Calculated properties

At the r2SCAN+rVV10 level, PdSr$_2$O$_3$ (space group Immm) shows a theoretical density of 6.13 g/cm3, a decomposition energy (negative if stable) of -39 meV per atom and a cohesive energy of 5.15 eV/atom. When it is measured, the density is 6.06 g/cm³ (X-ray density, X-ray powder diffraction).

At the r²SCAN level, BaVC (space group Cm) shows an average volume per atom of 26.8 Å³/atom.

At the r2SCAN+U level, CoB$_2$O$_4$ (space group P1) shows a G of 103 GPa and a Young's modulus of elasticity of 259 GPa.

At the r²SCAN level, the (010) surface of GaCr (space group Pnma) shows an E$_{surf}$ of 1.11 J/m2.

According to r²SCAN, CaZnS2 (space group Cmc21) has a bulk modulus B$_0$ of 62 GPa.

At the r²SCAN level, Au$_3$Os$_5$W$_{12}$Ta$_{12}$ (space group Im$\bar{3}$) shows a bulk modulus B$_0$ of 274 GPa.

At the r²SCAN level, LaGaO3 (space group P4/mbm) shows a theoretical density of 7.25 g/cm3 and a cohesive energy of 6.00 eV/atom. In experiments on LaGaO3 (perovskite, Pnma), the density is 7.208 g/cm³ (from unit-cell volume).

At the r²SCAN level, Mg2Co (space group Fm-3m) shows an average volume per atom of 21.1 Å³/atom.